{"compound": "InB3P2Sb2", "space_group": "No. 115", "method": "DFT-r2SCAN", "cell parameter a [Å]": 3.659, "lattice parameter c [Å]": 10.79, "crystal density [g/cc]": 5.205, "average distance from each atom to its closest neighbor [Å]": 2.208}
{"compound": "IrCuAl3", "space_group": "No. 107", "method": "DFT-HSE06", "calculated electronic band gap [eV]": 0.00}
{"compound": "CsK3H4", "space_group": "No. 139", "system": "+2.4% (001) biaxial strain", "method": "DFT-r2SCAN", "min. optical phonon freq. at Γ (imag. as negative) [1/cm]": 56.03, "orientationally averaged electronic relative permittivity ε_r,∞": 2.638, "directionally averaged long-wavelength refractive index": 1.624, "n_e − n_o": -0.010}
{"compound": "Sc2TlO4F", "space_group": "C2/m", "method": "DFT-r2SCAN", "m_e* [mₑ]": 0.38}
{"compound": "CdHg3STe3", "space_group": "No. 38", "method": "Stillinger-Weber (force field)", "min. optical phonon freq. at Γ (imag. as negative) [1/cm]": 42.08}
{"compound": "Mg5CdZn2O8", "space_group": "No. 123", "method": "DFT-r2SCAN", "formation enthalpy [eV atom⁻¹]": -2.39}
{"compound": "AuB", "space_group": "No. 139", "system": "lattice fixed to that of PtB", "method": "DFT-r2SCAN", "ab-plane ρ × λ [10⁻¹⁶ Ω m²]": 6.839, "(ρλ)_c [10⁻¹⁶ Ω m²]": 17.63}
{"compound": "wolframite-type InVO4", "system": "+1.5% (100) biaxial strain", "method": "HSE12s", "calculated electronic band gap [eV]": 3.22}
{"compound": "TiMoSSe3", "space_group": "No. 156", "method": "r2SCAN+D3(BJ)", "volume [Å³ per atom]": 20.5}
{"compound": "Ag2In2SeSTe2", "space_group": "No. 1", "method": "mTASK", "m_e* [mₑ]": 0.13}
{"compound": "CsAg2I3", "space_group": "No. 71", "method": "r2SCAN+D3(BJ)-ATM+SOC", "remark": "doubtful", "m_e* [mₑ]": 0.27}
{"compound": "In3GaSe3S", "space_group": "No. 160", "system": "P = 1 GPa", "method": "B3PW91", "calculated electronic band gap [eV]": 1.48}